{"compound": "RuAl", "space_group": "No. 221", "system": "Rh randomly substituted for Ru, Ru-site fraction 12%, overall site fraction 6.1/100, no phonons, direction-averaged", "method": "r2SCAN + Kubo-Greenwood on PBEsol geometries", "residual resistivity [μΩ cm]": 4.2, "residual resistivity per defect concentration [μΩ cm per % of sites]": 0.68}